Computed values

[r2SCAN+rVV10] NiPtS4 [C2/m]: N(E_F) with SOC = 0.24 per eV per atom, cohesive energy with SOC = 4.15 eV atom⁻¹
[r2SCAN] TiMn4Pt15 [No. 123]: V/N = 15 A^3/atom